Zr₃Sc₂N₄ (space group #164) by r2SCAN meta-GGA (remark: doubtful: the k-mesh, or the interpolation on it, may be too coarse) → density of states within about 0.2 eV of the Fermi level 0.347 states/eV per atom
InCuBaSi₂ (space group #119) by r2SCAN meta-GGA → density of states within about 0.2 eV of the Fermi level 0.187 states/eV per atom